Calculated properties

Compound; Space group; Method; Remark; Electron effective mass [m_e]
YAsO2S; P3m1, #156; r2SCAN+rVV10; -; 0.58
ordered Ba0.25Ca0.75O; P4/mmm, #123; GGA-PBEsol; doubtful; 0.54
Ag2BaSiS4; I222, #23; HSE; doubtful; 0.25
CdMg3Se3Te; R3m; r²SCAN; -; 0.20
GaB4As3PSb; P1, #1; DFT-LDA; doubtful; 0.30
Ga2Si2O7; C2/m; GGA-PBEsol; -; 0.37
Sn3ZrS5Se3; R3m, #160; HSE; -; 0.42
InAl4P3Sb2; R3m; HSE; doubtful; 0.36
Al6As5Sb; P-4m2, #115; TM; doubtful; 0.31
Cu2AgAl3O6 (copper silver aluminum oxide); C2/m, #12; MS-PBEl; -; 0.64
RbCsH2S2; Pm, #6; HSE; -; 0.39
ZnSrBaB2O6; Cm, #8; r²SCAN; -; 0.49
LiHgI3 (lithium mercury iodide); C2/m, #12; GGA-PBEsol; -; 0.26
NaAuS2; P4/mbm; BEEF-vdW; -; 0.73
As2SSe2; R-3m, #166; DFT-LDA; doubtful: the gap is so narrow that the bands may be inverted; 0.11
AgHg2InS4 (silver mercury indium sulfide); I-42m, #121; r²SCAN; doubtful: the gap is so narrow that the bands may be inverted; 0.05
AuLaOSe; P4/nmm, #129; GGA-PBEsol; -; 0.15
Sc2SiGeS6; R3, #146; HSE06+D3(BJ); -; 0.89
NaBrCl2; P63/mmc, #194; GGA-PBEsol; -; 0.65
wolframite-type TaGaO4; -; OFR2; -; 0.93
ordered Mg0.5Hg0.5S; Cm, #8; TASK; doubtful; 0.37
SiGe3N4O2; P1, #1; MS1; -; 0.37
LiBiTe2; R-3m; GGA-PBEsol; -; 0.15
Mg4S2SeTe; I-42m; GGA-PBEsol; -; 0.24
Rb2AcYS4; P2/m; rMGGAC; doubtful; 0.61
V2Cu4RbCsS8; Pm, #6; optB88-vdW; doubtful; 3.44
LiLuS2 (lithium lutetium sulfide); P-3m1, #164; TASK; -; 0.57
FrBiCl6 (francium bismuth chloride); R-3, #148; HSE; -; 1.11
GaBP2; P-4m2, #115; HSE; -; 0.25
Li2MgZnAs2 (lithium magnesium zinc arsenide); P-4m2, #115; HSE12s; doubtful; 0.31
Ti3N4; C2/m; r²SCAN; -; 0.64
PbZnS2 (lead zinc sulfide); Pmn21, #31; AK13; -; 0.47